Computed values

## Ta3VC4 (Pm-3m), on the lattice of Hf3VC4
SevenNet-0 (machine-learned potential) results
bulk modulus B: 220 GPa

## monoclinic PdHfS4 (P2/m)
vdW-DF-C09 results
bulk modulus B: 50 GPa

## CuFeSe2 (R-3m), started as R-3m
PET-OMat-S (machine-learned potential) results
bulk modulus B: 71 GPa

## cubic Ru2TaTi (Fm-3m)
PET-OMAD-S (machine-learned potential) results
bulk modulus B: 231 GPa

## tetragonal BiZnLiS4 (I-4), under 0.5 GPa pressure
GGA-PBE results
bulk modulus B: 22 GPa

## orthorhombic Co5IrNb2 (Amm2)
MACE-MPA-0 (machine-learned potential) results
bulk modulus B: 255 GPa

## tetragonal TiTaBa2O6 (P4/mmm)
MACE-MPA-0 (machine-learned potential) results
bulk modulus B: 145 GPa

## Lu2CdS4 (Fd-3m)
PBEsol+D3(BJ) results
bulk modulus B: 77 GPa